Computed values

DFT (r2SCAN) run on bct Sn [I4/mmm], neutral C interstitial, 32-atom cell (remark: doubtful: the k-mesh, or the interpolation on it, may be too coarse) finished: density of states within about 0.4 eV of the Fermi level = 0.529 states/eV per atom
WC run on L12 AuPd₃ (remark: doubtful) finished: density of states within about 0.4 eV of the Fermi level = 1.152 states/eV per atom